1. ZrGa2-type TiAl2: WC density of states within about 0.2 eV of the Fermi level 0.435 states/eV per atom
2. InGaSe2, sheet: r2SCAN lattice constant a 3.892 Å, lattice constant b 10.55 Å, height between the outermost atoms 3.264 Å
3. FeN [I-4m2, tetragonal], neutral B interstitial defect (B_i), biaxial ε∥ = +2.4% on (001), 32 atoms/cell: PBEsol largest shift of a host atom 1.646 Å
4. Ti3Nb3Al2C4 [P3m1, trigonal]: LDA density of states within about 0.4 eV of the Fermi level 0.348 states/eV per atom
5. 4H-Ag, (0001) surface, film 11.7 angstroms in thickness: PET-OMat-S (machine-learned potential) surface energy 0.69 J/m2 [observed: Ag (Fm-3m): mean surface energy 1.14 J/m² (crystal-vapor)]
6. ordered Al0.5In0.25Ga0.25Te [I222, orthorhombic]: LDA (remark: doubtful: it includes the strain energy of another functional's geometry) formation energy -0.21 eV/atom
7. Cd6TeSSe4 [Cm, monoclinic]: revPBE hole mass (harmonic mean over directions) 0.249 m_e
8. GeBiSbTe4 [R3m, rhombohedral]: SCAN (remark: doubtful: it includes the strain energy of another functional's geometry) formation energy -0.07 eV/atom
9. SnSSe [P3m1, trigonal]: LAK electron effective mass 0.35 m_e
10. Ti4SiPd [P-6m2, hexagonal], (11-20) surface, film 9.0 angstroms in thickness: PBE density of states within about 0.2 eV of the Fermi level 1.529 states/eV per atom
11. TiVGeSi3 [C2, monoclinic], (100) surface, film 8.3 angstroms in thickness: PBE surface energy 1.71 J/m2
12. Pb2SnI6 [P-3m1], Te substituting for I (site 1 of 3), 1 in 24: PBE+D3(BJ) net spin moment of the cell 1 μB, largest spin moment on one atom 0.278 μB
13. ordered In0.5Al1.5O3 [R-3, rhombohedral], neutral In-on-Al antisite defect (In_Al) (site 2 of 2), 30-site supercell: HSE06@PBE calculated widest gap near the Fermi level 5.107 eV, calculated gap between filled and empty levels 5.107 eV
14. CoAgSb2 [P-3m1, trigonal], (10-10) surface, film 13.9 angstroms in thickness: LDA surface energy 0.94 J/m2
15. Pt2CuAl2 [P3m1, trigonal], substitutional Co on the Pt site (Co_Pt) (next to 5 Al, 3 Cu and 3 Pt), on 1 of 12 sublattice sites: LDA density of states within about 0.4 eV of the Fermi level 0.458 states/eV per atom
16. PbCdSnTe3 [P3m1, trigonal], neutral interstitial Pb (Pb_i), 24-site supercell: PBEsol density of states within about 0.4 eV of the Fermi level 0.251 states/eV per atom
17. MgPb4SnS6 [P2/m, monoclinic]: PBE (remark: doubtful: the gap is so narrow that the bands may be crossed or inverted) calculated band gap 0.13 eV
18. cubic TaC, (001) surface, film 11.2 angstroms in thickness: PBEsol density of states within about 0.2 eV of the Fermi level 0.334 states/eV per atom
19. GaAlNAs [R3m, rhombohedral], (11-20) surface, film 7.2 angstroms in thickness: PBEsol calculated smallest direct gap 0.402 eV
20. SiGe5C6 [P31m, trigonal], (10-10) surface, film 9.5 angstroms in thickness: LDA calculated smallest direct gap 0.731 eV
21. ordered Mg0.5Zn0.5O [Pmc21, orthorhombic]: PBEsol volume 11.8 Å³/atom
22. Ca2NI [R-3m, rhombohedral], (11-20) surface, film 5.6 angstroms in thickness: HSE06@PBE calculated smallest direct gap 1.619 eV
23. TiNbCo4 [F-43m, cubic], substitutional Zr on the Nb site (Zr_Nb), on 1 of 4 sublattice sites: PBE (remark: doubtful) net spin moment of the cell 5.963 μB
24. ordered In0.5Ga0.5S [P63mc, hexagonal]: LDA hole mass (harmonic mean over directions) 0.298 m_e
25. RbScO2 [P63/mmc, hexagonal], substitutional Pb on the Sc site (Pb_Sc), 1-in-8 doping, with -4.5% equibiaxial strain parallel to (0001): LDA (remark: doubtful) net spin moment of the cell 0.062 μB, largest spin moment on one atom 0.015 μB
26. ordered Ga0.2Al0.8P0.6As0.4 [R3m, rhombohedral]: PBEsol (remark: without LO-TO splitting) highest zone-center phonon 451 cm-1
27. HfZr2CN2 [Immm, orthorhombic], (001) surface, film 19.6 angstroms in thickness: r2SCAN+rVV10 density of states within about 0.2 eV of the Fermi level 0.300 states/eV per atom
28. TiGa3N4 [Pm-3m], neutral N vacancy (next to 4 Ga and 2 Ti), 32-atom cell, from the pure elements: SevenNet-l3i5 (machine-learned potential) formation energy 1.81 eV
29. Sc2Se2Te, substitutional As on the Te site (As_Te) in a sheet, on 1 of 7 sublattice sites: vdW-DF-cx (remark: doubtful: it includes the strain energy of another functional's geometry) substitution energy 0.85 eV
30. ordered SnAs0.75P0.25 [Pm-3m, cubic], neutral As-on-Sn antisite defect (As_Sn) (next to 6 As), 32-site supercell: vdW-DF-cx density of states within about 0.4 eV of the Fermi level 0.370 states/eV per atom
31. PdTe2 [Pa-3, cubic], neutral Te vacancy (V_Te), 24-atom cell, Te-rich growth conditions: PBEsol (remark: doubtful) formation energy 1.90 eV
32. Cs2PbSnI5Br [Pmmm]: HSE03 (remark: doubtful: it includes the strain energy of another functional's geometry) energy of mixing from Cs2PbSnBr6 and Cs2PbSnI6 in the P4/mmm structure 14.02 meV/atom